DFT results

formula & space group & system & functional & remark & isotropic hyperfine constant a(²⁹Si) [MHz] & ²⁹Si anisotropic hyperfine parameter b (with A∥ = a + 2b) [MHz] \\
\hline
Si & - & defect pair of the vacancy and a F interstitial, charge -1, spin 1, about C3v symmetry, nucleus: Si with 4 Si at 2.36 to 2.37 Å, 3.91 Å from the atom with the most spin, mean of 6 alike & HSE06 hybrid DFT & the isotropic part lacks core polarization & -12.7 & -1.63 \\
4H-SiC & P63mc & interstitial B, 4H polytype, charge 0, spin 1/2, about Cs symmetry, nucleus: Si with 4 C at 1.86 to 1.90 Å, 4.38 Å from the atom with the most spin, mean of 2 alike & r2SCAN on HSE06 geometries & this charge is never the stable one; rough, as it's sensitive to the k-mesh; the isotropic part lacks core polarization & -13.7 & -1.09 \\